Simulation summary

Q: What does r²SCAN give for zinc blende GaN with Sc on 41.7% of the cation sites (stress-free, one quasi-random Ga28Sc20N48 cell) (remark: not checked against measurements)?
A: The ΔE relative to wurtzite is 71.9 meV per formula unit.

Q: What does PBEsol give for oxygen-substituted layered hexagonal Al$_{0.67}$Sc$_{0.33}$N, held flat, with O on 6.25% of anion sites and charge-compensating vacancies on 2.08% of cation sites (zero external stress, random alloy modelled by one Al$_{31}$Sc$_{16}$N$_{45}$O$_3$ SQS) (remark: not checked against measurements)?
A: The ΔE relative to wurtzite is 52.4 meV per formula unit.

Task: estimate the HSE06 on r2SCAN+rVV10 geometries result for sphalerite-type Al$_{0.75}$Sc$_{0.25}$N with Zr occupying 12.5% of the cation sublattice and compensating vacancies occupying 4.17% of it (zero external stress, random alloy modelled by one Al$_{28}$Sc$_{12}$Zr$_6$N$_{48}$ SQS) (remark: not checked against measurements).
Answer: ΔE relative to wurtzite 161.3 meV per formula unit

Q: What does r²SCAN give for NaCl-type AlN with La substituting 8.33% of the cations (zero external stress, random alloy modelled by one Al$_{44}$La$_4$N$_{48}$ SQS) (remark: the same calculation in r2SCAN+rVV10 missed its lab check)?
A: The ΔE relative to wurtzite is 471.4 meV per formula unit.

Q: What does LDA give for rock salt Al0.67Sc0.33N with Ca on 2.08% of the cation sites and Hf on 2.08% of the cation sites (stress-free, one quasi-random Al30Sc16HfCaN48 cell) (remark: the same calculation in r2SCAN+rVV10 missed its lab check)?
A: The ΔE relative to wurtzite is 12.1 meV per formula unit.

Q: What does PBEsol give for a rocksalt (RS) GaN supercell with substitutional doping of 8.33 Be per 100 cations and 8.33 O per 100 anions (zero external stress, random alloy modelled by one Ga$_{44}$Be$_4$N$_{44}$O$_4$ SQS) (remark: the same calculation in r2SCAN+rVV10 missed its lab check)?
A: The ΔE relative to wurtzite is 802.4 meV per formula unit.

Q: What does r²SCAN give for layered hexagonal Al$_{0.67}$Sc$_{0.33}$N doped with 8.33 cat% La, held flat (zero external stress, random alloy modelled by one Al$_{28}$Sc$_{16}$La$_4$N$_{48}$ SQS) (remark: not checked against measurements)?
A: The ΔE relative to wurtzite is 157.9 meV per formula unit.

Task: estimate the r2SCAN+rVV10 result for Zn-Hf codoped zincblende AlN with 25% and 25% of the cations replaced, respectively (zero external stress, random alloy modelled by one Al$_{24}$Zn$_{12}$Hf$_{12}$N$_{48}$ SQS) (remark: not checked against measurements).
Answer: ΔE relative to wurtzite 52.3 meV per formula unit

Task: estimate the LDA result for La-substituted AlN in the zinc blende structure, with a La cation site fraction of 8.33% (zero external stress, random alloy modelled by one Al$_{44}$La$_4$N$_{48}$ SQS) (remark: not checked against measurements).
Answer: ΔE relative to wurtzite 89.9 meV per formula unit

Task: estimate the LDA result for a rocksalt (RS) Al$_{0.75}$Sc$_{0.25}$N supercell with substitutional doping of 8.33 Hf per 100 cations and 8.33 C per 100 anions (zero external stress, random alloy modelled by one Al$_{32}$Sc$_{12}$Hf$_4$C$_4$N$_{44}$ SQS) (remark: the same calculation in r2SCAN+rVV10 missed its lab check).
Answer: ΔE relative to wurtzite 38.9 meV per formula unit

Q: What does PBEsol give for NaCl-type Al$_{0.75}$Sc$_{0.25}$N with La substituting 4.17% of the cations (zero external stress, random alloy modelled by one Al$_{34}$Sc$_{12}$La$_2$N$_{48}$ SQS) (remark: the same calculation in r2SCAN+rVV10 missed its lab check)?
A: The ΔE relative to wurtzite is 188.8 meV per formula unit.

Q: What does LDA give for sphalerite-type GaN with Ge occupying 6.25% of the cation sublattice and compensating vacancies occupying 2.08% of it (zero external stress, random alloy modelled by one Ga$_{44}$Ge$_3$N$_{48}$ SQS) (remark: not checked against measurements)?
A: The ΔE relative to wurtzite is 15.1 meV per formula unit.

Task: estimate the r²SCAN result for rock salt Al0.67Sc0.33N with Mg on 8.33% of the cation sites and Hf on 8.33% of the cation sites (stress-free, one quasi-random Al24Sc16Hf4Mg4N48 cell) (remark: the same calculation in r2SCAN+rVV10 missed its lab check).
Answer: ΔE relative to wurtzite 47.6 meV per formula unit

Task: estimate the r²SCAN result for NaCl-type GaN with Sc substituting 41.7% of the cations (zero external stress, random alloy modelled by one Ga$_{28}$Sc$_{20}$N$_{48}$ SQS) (remark: the same calculation in r2SCAN+rVV10 missed its lab check).
Answer: ΔE relative to wurtzite 315.0 meV per formula unit

Q: What does r²SCAN give for zinc blende Al0.75Sc0.25N with B on 2.08% of the cation sites (stress-free, one quasi-random Al35Sc12BN48 cell) (remark: not checked against measurements)?
A: The ΔE relative to wurtzite is 95.9 meV per formula unit.

Q: What does PBEsol give for zinc blende GaN with In on 25% of the cation sites (stress-free, one quasi-random Ga36In12N48 cell) (remark: not checked against measurements)?
A: The ΔE relative to wurtzite is 15.8 meV per formula unit.

Q: What does r2SCAN+rVV10 give for zinc blende Al0.75Sc0.25N with La on 8.33% of the cation sites (stress-free, one quasi-random Al32Sc12La4N48 cell) (remark: not checked against measurements)?
A: The ΔE relative to wurtzite is 103.2 meV per formula unit.

Task: estimate the HSE06 on r2SCAN+rVV10 geometries result for Li-In codoped zincblende ZnO with 8.33% and 8.33% of the cations replaced, respectively (zero external stress, random alloy modelled by one Zn$_{40}$Li$_4$In$_4$O$_{48}$ SQS) (remark: not checked against measurements).
Answer: ΔE relative to wurtzite 14.1 meV per formula unit

Q: What does HSE06 on r2SCAN+rVV10 geometries give for Mg-doped zincblende Al$_{0.67}$Sc$_{0.33}$N (18.8% cation substitution) with charge-compensating vacancies on 6.25% of the N sites (zero external stress, random alloy modelled by one Al$_{23}$Sc$_{16}$Mg$_9$N$_{45}$ SQS) (remark: not checked against measurements)?
A: The ΔE relative to wurtzite is 142.0 meV per formula unit.

Q: What does PBEsol give for zinc blende AlN with Sr on 4.17% of the cation sites and Sn on 4.17% of the cation sites (stress-free, one quasi-random Al44Sr2Sn2N48 cell) (remark: not checked against measurements)?
A: The ΔE relative to wurtzite is 57.7 meV per formula unit.

Task: estimate the HSE06 on r2SCAN+rVV10 geometries result for Mg-substituted ZnO in the zinc blende structure, with a Mg cation site fraction of 50% (zero external stress, random alloy modelled by one Zn$_{24}$Mg$_{24}$O$_{48}$ SQS) (remark: not checked against measurements).
Answer: ΔE relative to wurtzite 40.6 meV per formula unit

Q: What does HSE06 on r2SCAN+rVV10 geometries give for (Zn, Nb)-codoped GaN in the rocksalt structure (33.3% and 16.7% of cation sites, respectively) (zero external stress, random alloy modelled by one Ga$_{24}$Zn$_{16}$Nb$_8$N$_{48}$ SQS) (remark: the same calculation in r2SCAN+rVV10 missed its lab check)?
A: The ΔE relative to wurtzite is 529.1 meV per formula unit.

Q: What does HSE06 on r2SCAN+rVV10 geometries give for rock-salt Al$_{0.75}$Sc$_{0.25}$N with 6.25% Si substitution and 2.08% compensating cation vacancies (both per cation site) (zero external stress, random alloy modelled by one Al$_{32}$Sc$_{12}$Si$_3$N$_{48}$ SQS) (remark: the same calculation in r2SCAN+rVV10 missed its lab check)?
A: The ΔE relative to wurtzite is 185.7 meV per formula unit.

Task: estimate the r²SCAN result for sphalerite-type Al$_{0.67}$Sc$_{0.33}$N with Ti occupying 12.5% of the cation sublattice and compensating vacancies occupying 4.17% of it (zero external stress, random alloy modelled by one Al$_{24}$Sc$_{16}$Ti$_6$N$_{48}$ SQS) (remark: not checked against measurements).
Answer: ΔE relative to wurtzite 144.6 meV per formula unit

Task: estimate the PBEsol result for NaCl-type AlN with Sc substituting 25% of the cations (zero external stress, random alloy modelled by one Al$_{36}$Sc$_{12}$N$_{48}$ SQS) (remark: the same calculation in r2SCAN+rVV10 missed its lab check).
Answer: ΔE relative to wurtzite 84.3 meV per formula unit

Q: What does HSE06 on r2SCAN+rVV10 geometries give for Ca-Hf codoped zincblende GaN with 8.33% and 8.33% of the cations replaced, respectively (zero external stress, random alloy modelled by one Ga$_{40}$Ca$_4$Hf$_4$N$_{48}$ SQS) (remark: not checked against measurements)?
A: The ΔE relative to wurtzite is 35.4 meV per formula unit.

Task: estimate the r2SCAN+rVV10 result for layered hexagonal ZnO with Ti donors on 2.08% of the cation sublattice and compensating metal-site vacancies on 2.08% of it, flat layers imposed (zero external stress, random alloy modelled by one Zn$_{46}$TiO$_{48}$ SQS) (remark: not checked against measurements).
Answer: ΔE relative to wurtzite 88.2 meV per formula unit

Task: estimate the LDA result for NaCl-type ZnO with Cd substituting 8.33% of the cations (zero external stress, random alloy modelled by one Zn$_{44}$Cd$_4$O$_{48}$ SQS) (remark: the same calculation in r2SCAN+rVV10 missed its lab check).
Answer: ΔE relative to wurtzite 205.6 meV per formula unit

Task: estimate the LDA result for Be-doped zincblende Al$_{0.75}$Sc$_{0.25}$N (18.8% cation substitution) with charge-compensating vacancies on 6.25% of the N sites (zero external stress, random alloy modelled by one Al$_{27}$Sc$_{12}$Be$_9$N$_{45}$ SQS) (remark: not checked against measurements).
Answer: ΔE relative to wurtzite 74.4 meV per formula unit

Q: What does r²SCAN give for Ca-Si codoped zincblende AlN with 25% and 25% of the cations replaced, respectively (zero external stress, random alloy modelled by one Al$_{24}$Ca$_{12}$Si$_{12}$N$_{48}$ SQS) (remark: not checked against measurements)?
A: The ΔE relative to wurtzite is 120.4 meV per formula unit.

Task: estimate the LDA result for B3 (zinc blende) GaN substitutionally doped with 4.17 cation% Zn and 4.17 anion% O (zero external stress, random alloy modelled by one Ga$_{46}$Zn$_2$N$_{46}$O$_2$ SQS) (remark: not checked against measurements).
Answer: ΔE relative to wurtzite 10.3 meV per formula unit

Q: What does r2SCAN+rVV10 give for nonpolar layered hexagonal Al$_{0.67}$Sc$_{0.33}$N with its layers held flat and calcium substituting for 4.17% of the cations and oxygen for 4.17% of the anions (zero external stress, random alloy modelled by one Al$_{30}$Sc$_{16}$Ca$_2$N$_{46}$O$_2$ SQS) (remark: not checked against measurements)?
A: The ΔE relative to wurtzite is 87.8 meV per formula unit.